Computed values

compound, symmetry, system, method, remark, result
P21/c monoclinic phase of Hf0.5Zr0.5O2 with Si dopants occupying 9.38% of cation sites, -, "cell and ions relaxed to zero stress, single Zr15Hf14Si3O64 SQS cell", HSE06 on r²SCAN+rVV10 geometries, not checked against measurements; the monoclinic phase is strongly distorted, energy above the polar orthorhombic phase (Pca2_1) -70.2 meV per formula unit
4H-SiC, P63mc, "Rh interstitial defect (Rh_i), M_tot = 1 μ_B at q = 0, M_tot = 0 μ_B at q = -1", r²SCAN, this method missed its lab check, charge-state transition level (0/−1) referenced to the VBM 1.34 eV; charge-state transition level (0/−1) under the CBM 1.26 eV
alpha-quartz SiO2, -, "Be-on-Si substitution (Be_Si), charge -1, spin 1/2, about C1 symmetry, nucleus: Si with 4 O at 1.61 to 1.62 Å, 1.61 Å from the atom with the most spin", HSE06, the isotropic part lacks core polarization, isotropic hyperfine constant a(²⁹Si) 20.8 MHz; anisotropic ²⁹Si hyperfine constant b (A∥ = a + 2b) 0.93 MHz
Al3Hf, I4/mmm, "atomic site-swapping disorder, tetragonal D022, degree of long-range order 0.00 on a scale from 0 for random to 1 for ordered", PBEsol, "a cell changed shape, which a film might not allow", density 6.17 g/cc; volumetric strain with respect to the ideal crystal with an equal number of sites (error bar of at least 0.5 percentage points) 3.1 %
bare Pt(111), -, "C atom (in C5H5; bonded to H and 2 C, and to Pt of the surface; one of 5 alike) of the adsorbed product of the step RuCp2 → Ru(C5H5)* + C5H5*, coverage 0.94 per nm²", PBEsol ΔSCF on r²SCAN+rVV10 geometries, "its lab check passed, but had no case like this; the program warned about the relaxation's electronic state; the product may have lower forms", "binding energy of the C 1s photoemission line (zero at the Fermi level, calibrated using one measured line) 284.44 eV"
an adlayer of NH2 on Rh(211), -, 1.07 nm² cell, r²SCAN+rVV10//rev-vdW-DF2, the surface itself rearranges; the slab's lower magnetic state isn't used, "E_form per adsorbate (mean, 15.0 nm⁻², reference states NH3(g), H2(g)) 0.04 eV"
α-AlF3(01-12) with one extra AlF3 formula unit, -, "reaction Al* + 3 F* + Zn(C2H5)2(g) → AlF2(C2H5)(g) + ZnF(C2H5)(g) at the added Al atom (originally bonded to 5 F), periodic surface cell, 1.92 nm² in area", r²SCAN+rVV10, this method missed its lab check on which materials etch, overall reaction energy per atom removed 4.06 eV
amorphous InGaZnO4 of low density (5.24 g/cm³), -, "Zn atom (bonded to 4 O; 3.07 Å from the defect) at an O vacancy (charge +2; the missing O was bonded to 1 In, 1 Ga and 1 Zn; nearest metals In at 1.8 Å, Zn at 2.1 Å, Ga at 2.5 Å, Zn at 2.8 Å and Zn at 3.1 Å)", LAK on r²SCAN geometries, "such values missed their lab check; a learned potential made the glass; includes a lasting rearrangement of the glass; the sign means little, as η is near 1", nuclear quadrupole coupling constant C_Q of ⁶⁷Zn 25.9 MHz
amorphous phase of In-Ga-Zn-O with 2:1:1 cation stoichiometry, -, "O atom (bonded to 2 In and 1 Zn at 2.01 to 2.14 Å), quenched sample no. 6, free of defects", r²SCAN with semicore states, such values missed their lab check; a learned potential made the glass, ¹⁷O NMR quadrupolar coupling parameter C_Q -3.55 MHz
amorphous indium gallium oxide with an atomic In:Ga ratio of 1:5, -, "O atom (bonded to 3 In and 1 Ga; to 2 In and 1 Ga without the defect; 2.48 Å from the defect) at interstitial H (charge -1; as H on metal; nearest metals Ga at 1.6 Å, In at 2.5 Å, Ga at 3.0 Å, Ga at 3.2 Å and Ga at 3.5 Å)", r²SCAN, "not checked against measurements; a learned potential made the glass; usually not the lowest form at this charge; without the cell's charged background, about 0.2 eV higher per unit of positive charge; with the core hole its sign may differ", "O 1s binding energy shift in the initial-state approximation, relative to the O mean in the pristine film -0.59 eV; O 1s BE shift (initial state only, same atom, defective minus pristine) -0.53 eV"
the aqueous equilibrium [Co(C2H3N3)(H2O)5]³⁺ ⇌ [Co(C2H3N3)(OH)(H2O)4]²⁺ + H⁺, -, "ligand, in any protonation state: 1,2,4-triazole", PBE0-D3(BJ)/SMD//B3LYP-D4 with no outer waters and a literature proton hydration energy, the same calculation in ωB97M-V/SMD missed its lab check; the method's mean absolute error on like measurements is 4.1 log units, negative base-10 logarithm of the acid dissociation constant at 25 °C -3.6
(0001) surface of β-Si3N4 bearing 6.0 chlorine atoms and 6.0 NH groups per square nanometer, -, "reaction Mo(CO)6 → Mo(CO)5* + CO, 1.50 nm² of surface per supercell", r²SCAN+rVV10, -, "d_Mo-Cl (new bond, product state) 2.74 Å"
the gas-phase reaction Al(dmap)(CH3)2 → Al(CH3NCH2CH(CH3)O)(CH3)2 + CH3, -, dmap: 1-dimethylamino-2-propoxide, rev-vdW-DF2//PBE0-D3(BJ), not checked against measurements, enthalpy of reaction at 298 K 302.6 kJ/mol
Ta on W's site beside O on Se's site in free-standing monolayer 2H-WSe2, -, -, r²SCAN+rVV10, -, equilibrium charge state at midgap -1 e
the gas-phase reaction HfCpCl3 + Si(NH2)4 → Hf(NHSi(NH2)3)Cl3 + CpH, -, second reactant: a molecular model of an amino group; surface modeled: silicon nitride, PBE0-D3(BJ)//ωB97X-D3(BJ), "not checked against measurements; the pair has a much lower bound form, so the molecule may stay on the site instead; the new group bends back onto the metal, which a surface may not allow", ΔH_rxn at 298 K 14.9 kJ/mol
amorphous indium gallium oxide with an atomic In:Ga ratio of 1:1, -, "Ga atom (bonded to 4 O; 2.70 Å from the defect) at an O vacancy (charge +2; the missing O was bonded to 1 In and 2 Ga; nearest metals In at 2.1 Å, Ga at 2.2 Å, Ga at 2.3 Å, Ga at 2.7 Å and Ga at 3.2 Å)", r²SCAN, such values missed their lab check; a learned potential made the glass; includes a lasting rearrangement of the glass, ⁷¹Ga QCC (C_Q) 20.1 MHz; asymmetry η_Q of the quadrupole coupling tensor 0.54
amorphous indium gallium oxide with an atomic In:Ga ratio of 3:1, -, "O atom (bonded to 3 In and 1 Ga at 1.90 to 2.48 Å), quenched sample no. 2, free of defects", r²SCAN with semicore states, such values missed their lab check; a learned potential made the glass, ¹⁷O NMR quadrupolar coupling parameter C_Q -2.35 MHz
pristine (0001) facet of Ru, -, "ordered monolayer of the carboxylic acid C12H24O2 (R-COOH → RCOO* + ½ H2, R = undecyl), areal density 4.54 nm⁻², 2-molecule supercell", optB88-vdW on rev-vdW-DF2 geometries, this kind of calculation missed its lab check; such changes were mostly too negative; noisy by about 0.05 eV, work function difference (coated minus uncoated) -1.51 eV
amorphous phase of In-Ga-Zn-O with 10:1:1 cation stoichiometry, -, "O atom (bonded to 3 In; 3.99 Å from the defect) at interstitial H (charge -1; as a hydroxyl; nearest metals In at 2.5 Å, In at 2.6 Å, In at 2.8 Å, In at 2.8 Å and Zn at 3.4 Å)", LAK on r²SCAN geometries, "such values missed their lab check; a learned potential made the glass; it may ionize in a larger cell; metals trap two of the electrons, and in HSE06 such forms are almost never as stable as charge +1", ¹⁷O NMR quadrupolar coupling parameter C_Q 3.33 MHz
AlHI2(a) → AlHI(a) + I(a) on the Al-terminated (110) face of Al3Ti, -, -, rev-vdW-DF2, this method puts whole depositions too far uphill, reaction energy with each species adsorbed separately 0.26 eV
"hydroxylated α-Al2O3(0001), with 15.3 bridging OH per nm²", -, "reaction O-H* + CoCp2 → O-Co(C5H5)* + CpH (first ligand exchange), 1.37 nm² cell", rev-vdW-DF2//r²SCAN+rVV10, not checked against measurements; its electronic state is in doubt, "energy of reaction between isolated reactants and isolated products 1.13 eV; energy of the separated products relative to the separated reactants, at the best site found 1.07 eV"
gas-phase dissociative ionization e⁻ + SnMe3Et → SnMe3 + C2H5⁺ + 2 e⁻, -, -, B2GP-PLYP-D3(BJ)//ωB97X-D3(BJ), not checked against measurements, minimum energy thermochemically required for the reaction at 0 K 10.85 eV
gas-phase dissociative ionization e⁻ + Te(vinyl)Cl → TeCl⁺ + C2H3 + 2 e⁻, -, -, B2GP-PLYP-D3(BJ)//ωB97X-D3(BJ), not checked against measurements, minimum energy thermochemically required for the reaction at 0 K 11.43 eV
tetragonal P42/nmc ZrO2 with Ba substituting 3.12% of the cation sites and charge-compensating vacancies on 1.56% of the O sites, -, "Zr31BaO63 SQS supercell, one configuration, matched to the polar phase's (001) plane at 0% biaxial strain, own lowest-energy orientation", LDA, not checked against measurements, shortest lattice parameter of the pseudocubic cell 5.017 Å; b_pc (a_pc ≤ b_pc ≤ c_pc) 5.051 Å; longest pseudocubic lattice parameter 5.232 Å
the gas-phase reaction Pt(CO)3(NH3) → Pt(CO)2(NH3) + CO, -, -, ωB97M(2)//PBE0-D3(BJ), not checked against measurements, bond-breaking enthalpy at 298 K 63.7 kJ/mol
BN on Al/Ni-terminated NiAl(110), -, -, rev-vdW-DF2, this method missed its lab check, formation energy w.r.t. BH3(g) + NH3(g) + H2(g) -0.65 eV
gaseous SH(OEt)⁻, -, "doublet, anion of: ethoxohydridosulfur", ωB97X-D3(BJ), -, S partial atomic charge (Hirshfeld) -0.45 e; Hirshfeld charge of the monatomic H ligand on the S center 0.01 e; q_Hirshfeld(OEt) -0.56 e; S Hirshfeld spin population 0.53; Hirshfeld atomic spin population of the lone hydrogen atom on the central sulfur 0.01; OEt Hirshfeld spin population 0.46
zinc-blende InAs, -, "Sn-on-In substitution (Sn_In), defect charge +1, carrier-phonon scattering not included", PBEsol (partly with r²SCAN force constants) + T-matrix and Boltzmann transport, the same calculation in r2SCAN missed its lab check on dopants that give free carriers; the defect's scattering is probably a little low; the host's gap nearly or wholly closes in this functional, "κ_lat(300 K) at a defect concentration of 1×10¹⁷ cm⁻³ 20.8 W/m·K; κ_L at 300 K with 1 × 10¹⁸ defects/cm³ 20.8 W/m·K; lattice thermal conductivity (LTC) with 1 × 10^19 defects/cm^3 at T = 300 K 20.6 W/m·K; lattice thermal conductivity at 300 K for a defect concentration of 1 × 10²⁰ cm⁻³ 18.9 W/m·K; κ_ph (T = 300 K, n_def = 1 × 10²¹ cm⁻³) 13.7 W/m·K"
Si0.5Ge0.5(100)-(2×1) with the single dangling bond of every dimer atom passivated by H, -, "band of the rock of CH3 bonded to N (mixed with the antisymmetric deformation of CH3 bonded to N; the highest in wavenumber of 3 such; 3 modes per cell) at the reacting site after the step Si-H* + Hf(NMe2)4 → Si-Hf(NMe2)3* + HNMe2, computational cell 1.2 nm² in area", r²SCAN+rVV10, one random arrangement of the alloy; the product may have lower forms, min. harmonic freq. in the band 1283 cm⁻¹; max. harmonic freq. in the band 1287 cm⁻¹
perovskite phase of SrZrO3, -, "(001) thin film at a biaxial misfit strain of 0%, Pnma symmetry, a ≤ b in pseudocubic notation, single-domain state at 0 K, mechanically clamped", r²SCAN+rVV10 with PBEsol's Born charges and ε∞, not checked against measurements, "large-signal ε_r (E ⊥ film plane, ±1 MV/cm) 33.7; induced out-of-plane polarisation at a field of 1 MV/cm 2.90 μC/cm2; volumetric energy storage density (ESD) at 1 MV/cm applied across the film thickness 1.45 J/cm³"
the gas-phase reaction Al(NCO)3 → Al(NCO)2 + NCO, -, -, a collision-limit estimate on CCSD(T)//PBE0-D3(BJ), not checked against measurements, "upper-bound log10 k(p→∞) at 200 °C, with k in s⁻¹ -37.8; upper-bound log10 k(p→∞) at 300 °C, with k in s⁻¹ -27.9; upper-bound log10 k(p→∞) at 400 °C, with k in s⁻¹ -20.9"
SiGeSn model cluster Si(OH)3-SnH3 at the first transition state of its silicon–tin bond cleavage by HF in aqueous medium, -, "3 further explicit waters, etchant at 1 mol/L, associative path; at this point: Si-F forms and H transfer", ωB97M-V/SMD//B3LYP-D4, -, WBI of the Si–Sn bond to the leaving group 0.87; IAO-derived charge of the silicon center 1.51 e; q_IAO(leaving Sn) 0.39 e; Wiberg bond index (WBI) for the incipient Si–F bond 0.21